* ordered Ba0.5Sr0.5TiO3 (I4mm, No. 107): G0W0@r2SCAN calculated G0W0 band gap 3.56 eV; vs expt.: Ba0.5Sr0.5TiO3 (alloy, Pm-3m): optical gap = 3.05 eV (film, spin-coated at 5500 rpm on Si(100), annealed 850 C, reflectance Tauc plot)
* Ho2Sn2O7 (Fd-3m), ion: O, by: vacancy, directions: 1: a learned potential (on structures that it relaxed and DFT didn't) ML-potential V_O hopping barrier E_mig for the easiest percolating pathway 0.86 eV